PaWBeB (space group P212121), wavelength: 633, thickness: 10 / r2SCAN, for the best-conducting or the mean polarisation / ħω_p of the lowest plasmon (most conductive polarisation or polarisation average) 17.84 eV
NaMgSb (space group P4/nmm) / r2SCAN with spin-orbit coupling / r2SCAN spin splitting at the conduction band minimum 0.000 meV / VB-edge spin splitting Δ_v from r2SCAN 0.000 meV / coefficient of the k-linear term in the conduction-band-edge spin splitting calculated with r2SCAN 0.00 eV Å / r2SCAN k-linear spin-splitting coefficient at the VBM 0.00 eV Å / valence-band-edge valley splitting calculated with r²SCAN 0.000 meV
CsPbHgF3 (space group P4mm) / r2SCAN / magnetic moment per atom 0.00 Bohr magnetons per atom
In3AsTe2Br2 (space group P3m1) / r2SCAN+rVV10 / mass density 5.02 g/cc / energy relative to competing phases 28 meV atom⁻¹ / cohesive energy (E_coh) 2.95 eV atom⁻¹
Li6SiO4Cl2 (space group F-43m) / r2SCAN+rVV10 / formation enthalpy -2.41 eV atom⁻¹
Al(TeO3)F (space group P3) / r2SCAN / formation enthalpy -2.25 eV atom⁻¹
Y3Ag5 (space group P-62m) / LDA / calculated bandgap 0.00 eV
CaRhAs (space group P213) / PBE / cell volume per atom 21.9 Å3/atom
ThBeB (space group P-6m2) / r2SCAN / magnetic moment per atom 0.20 Bohr magnetons per atom
GaTeI (space group P3m1) / r2SCAN+D4 / magnetic moment per atom 0.00 Bohr magnetons per atom
PtSnS (space group R3) / r2SCAN+rVV10 / highest conduction- or valence-band effective mass m* in any direction 0.98 m_0
CdSnSCl2 (space group Cmcm), gap: HSE06, wavelength: 589, thickness: 500 / r2SCAN with independent particles and HSE06's gap, at long wavelengths / index of refraction n(λ → ∞) at the independent-particle level 2.23 / independent-particle birefringence Δn in the long-wavelength limit 0.083
ordered Hf0.5Ti0.5O2 (space group P2/c), temperature: 300 / Boltzmann equation in r2SCAN / Tr(κ_L)/3 (r2SCAN, T = 300 K) 4.75 W/(m K) / lattice thermal conductivity along the least conductive direction at 300 K (BTE, r2SCAN) 2.94 W/(m K) / anisotropy factor κ_lat(max)/κ_lat(min) at T = 300 K from the BTE with the r2SCAN meta-GGA 2.04 / average frequency-normalised phonon broadening at 300 K at the r2SCAN level 2.6 % / relative coherence contribution to the lattice thermal conductivity at 300 K (BTE, r2SCAN) 11 %
Na2PdH5 (space group P4/mmm) / r2SCAN / λ_ep⟨(ħω)²⟩ with the r²SCAN functional 3233 meV² / logarithmic moment ω_log of the Eliashberg spectral function at the r2SCAN level 73.8 meV
Na2HgO2 (space group I4/mmm) / r2SCAN / mass density 6.06 g/cc / energy relative to competing phases -143 meV atom⁻¹ / cohesive energy (E_coh) 2.87 eV atom⁻¹
La2Ge2S (space group R-3m) / phonons alone in PBEsol, at 300 K / electron λ_mfp(300 K) 5.0 nm
rock-salt InAs / linear response in PBEsol / electron-phonon coupling constant 0.93
Cs2NaSbCl6 double perovskite (space group Fm-3m) / r2SCAN+rVV10 / calculated bandgap 3.36 eV
LuCo2B2 (space group I4/mmm) / r2SCAN / B_0 153 GPa
Cs3Ga3As4O12 (space group P-43m), gap: G0W0 / the Bethe-Salpeter equation (on r2SCAN's bands) / BSE-calculated electron–hole binding energy of the lowest-lying spin-singlet exciton 1.171 eV / energy of the first bright exciton relative to the lowest singlet exciton 279 meV / E(first non-dark singlet) − E(S_1) 279 meV / singlet–triplet exchange splitting of the lowest exciton 703.3 meV
KBaPd3Au (space group R3m) / r2SCAN / mass density 8.98 g/cc / cohesive energy (E_coh) 3.60 eV atom⁻¹ / DOS(E_F) 0.201 per eV per atom
RbBr2 (space group C2/m) / r2SCAN+rVV10 / static dielectric constant ε_0 8.4
Os2Au3Al3 (space group P4/mmm) / PBEsol / intrinsic (phonon-limited) resistivity along the easy transport direction at 300 K 10.66 μΩ·cm / ρ_max/ρ_min over crystal directions 3.29 / phonon-limited electrical resistivity at 77 K from the Ziman formula 2.53 μΩ·cm / phonon-limited TCR at 300 K 0.36 % per K / Drude scattering time τ at 300 K 11.6 fs / plasma frequency (PBEsol) 5.51 eV
NaSi5BO12 (space group P21) / r2SCAN+rVV10 (remark: without LO-TO splitting) / highest Γ-point phonon frequency 1224 cm⁻¹